When MoO$_{2}$(CH$_{3}$)I on the (111) surface of molybdenum is calculated with rev-vdW-DF2 (remark: this method missed its lab check), the reaction energy of formation from solid molybdenum and the gases CH$_{4}$, HI, H$_{2}$O and H$_{2}$ is -5.04 eV.
When the cyclic adsorbate cyclo[C(CC)CCHCCHCH] on a Ru(10$\bar{1}$1) slab is calculated with optB88-vdW//rev-vdW-DF2 (remark: the same calculation in rev-vdW-DF2 missed its lab check), the formation energy referenced to gas-phase CH$_{4}$ and H$_{2}$ is 8.33 eV.
We ran optB88-vdW//rev-vdW-DF2 on CH3CH2C adsorbed on Si-terminated Mo3Si(110) (remark: the same calculation in rev-vdW-DF2 missed its lab check) and found that its formation energy referenced to gas-phase CH$_{4}$ and H$_{2}$ is 2.31 eV.
When C interstitial near SiO$_{2}$ on polar-face 4H-SiC (0.7 Å into the 4H-SiC from interface 2, the C face, (000-1), of 4H-SiC against SiO2, bonded to 1 C + 3 Si at charge +2, bonded to 1 C + 1 H + 2 Si at charge -2, Fermi level at the VBM of 4H-SiC, against graphite) is calculated with HSE06 (remark: one site in one model; the defect moves or rebonds away from this site; its depth differs with its charge; not checked against measurements), the E^f (q = -1) is 6.62 eV and the E^f (q = -2) is 10.28 eV.
We ran RPBE//rev-vdW-DF2 on SiHCl2 adsorbed on Ni-terminated δ-Ni2Si(100) (axes b < a < c) (remark: the same calculation in rev-vdW-DF2 missed its lab check) and found that its energy of formation from HCl(g), SiH$_{4}$(g) and H$_{2}$(g) is -2.33 eV.
When BHOC(CF$_{3}$)(CHC(CF$_{3}$)(O)) on Ir(111) is calculated with r²SCAN+rVV10//rev-vdW-DF2 (remark: the same calculation in rev-vdW-DF2 missed its lab check; some starts fell apart, so it may be short-lived), the ΔE$_{form}$ against gas-phase BH$_{3}$, H$_{2}$O, CH$_{4}$, HF and H$_{2}$ is 6.40 eV.
We ran optB88-vdW//rev-vdW-DF2 on CH3N(C)CH2 adsorbed on Al/Co-terminated CoAl(110) (remark: the same calculation in rev-vdW-DF2 missed its lab check) and found that its energy of formation from CH$_{4}$(g), NH$_{3}$(g) and H$_{2}$(g) is 3.09 eV.
We ran HISS on N on O's site in amorphous In-Ga-Zn oxide (In:Ga:Zn = 2:1:3) (at an O site originally bonded to Zn at 1.88 Å, Zn at 1.92 Å, In at 2.04 Å, Fermi level at the conduction band minimum, against ½N2 and ½O2) (remark: a learned potential made the glass; not checked against measurements, and a related check on crystals missed; one site in one model) and found that its defect formation energy E^f[X^q] for q = -1 is 4.20 eV.
We ran rev-vdW-DF2 on CH$_{2}$C(O)CHC(CH$_{2}$)O adsorbed on the Rh(111) surface precovered with 6.0 × 10^14 O atoms/cm² (1.01 nm² cell) (remark: this method missed its lab check on clean surfaces) and found that its energy of formation from CH$_{4}$(g), H$_{2}$O(g) and H$_{2}$(g) is 5.28 eV and its coverage-induced change in adsorption energy from the clean surface (positive if weaker) is 0.81 eV.
We ran HISS on one N atom replacing one O atom in amorphous In-Ga-Zn oxide (In:Ga:Zn atomic ratio 5:1:3) (mean over sites, Fermi level at the conduction band minimum, against ½N2 and ½O2) (remark: a learned potential made the glass; not checked against measurements, and a related check on crystals missed; a single hole may be bound too weakly) and found that its defect formation energy E^f[X^q] for q = 0 is 4.85 eV.
We ran rev-vdW-DF2 on CHC on the silicon-terminated PtSi(011) surface, Miller index referred to axes b < a < c (remark: this method missed its lab check) and found that its formation energy referenced to gas-phase CH$_{4}$ and H$_{2}$ is 3.52 eV.
When SiHCl2 adsorbed on Ru/Si-terminated CsCl-type RuSi(110) is calculated with r²SCAN+rVV10//rev-vdW-DF2 (remark: the same calculation in rev-vdW-DF2 missed its lab check), the energy of formation from HCl(g), SiH$_{4}$(g) and H$_{2}$(g) is -3.28 eV.
When interstitial hydrogen close to the interface of m-HfO$_{2}$(001) with amorphous SiO$_{2}$ (0.5 Å into the amorphous SiO2 from interface 2, bonded to 1 O at charge +1, bonded to 2 Hf at charge -1, Fermi level at the VBM of monoclinic HfO2, against H2 molecules) is calculated with HSE06 (remark: one site in one model; not checked against measurements), the E^f (q = +1) is -3.80 eV and the E^f (q = -1) is 4.54 eV.
When an interstitial O2 molecule in amorphous InGaZnO4 of low density (5.24 g/cm³) (at a site beside a void where it rests at charge 0 as a triplet O2 molecule, with O bonded to no metal, and O bonded to no metal, Fermi level at the conduction band minimum, against O2 gas) is calculated with HSE06 (relaxed in HSE06) (remark: a learned potential made the glass; not checked against measurements, and a related check on crystals missed; without dispersion; one site in one model; includes a lasting rearrangement of the glass), the defect formation energy E^f[X^q] for q = -2 is -1.37 eV.
We ran HISS on a-SiO$_{2}$/a-InGaZnO$_{4}$ interface with a nearby oxygen vacancy (1.3 Å into the amorphous InGaZnO4 from interface 1, at a site bonded to 1 Ga + 2 In, Fermi level at the VBM of amorphous InGaZnO4, against O2 molecules) (remark: one site in one model; not converged with the cell's size; a lower structure may be missing; not checked against measurements) and found that its E^f (q = +2) is -2.66 eV.
We ran HSE06 on a Si vacancy near the interface of SiO2 on Si(001) (model 3) (8.8 Å into the Si from interface 2, at a site bonded to 4 Si, Fermi level at the VBM of Si, against Si) (remark: one site in one model; not checked against measurements) and found that its E^f (q = +2) is 4.09 eV, its E^f (q = +1) is 3.90 eV and its E^f (q = 0) is 3.91 eV.